OH-terminated β-Ga2O3(010) with 5.8 terminal and 5.8 bridging hydroxyls per nm², Ti atom (in Cl3Ti; bonded to 3 Cl, and to 3 O of the surface) of the adsorbed product of the step O-H* + TiCl4 → O-TiCl3* + HCl, areal coverage of 0.73 per square nanometer by r²SCAN+rVV10 (remark: the product may have lower forms) => Ti-Cl bond length (min) 2.27 Å, largest bond length d(Ti–Cl) 2.34 Å, distance from Ti to the nearest surface O atom 1.88 Å, d_max(Ti–O) to the surface 2.11 Å, height above the topmost non-hydrogen atom of the adsorbate-free surface 0.1 Å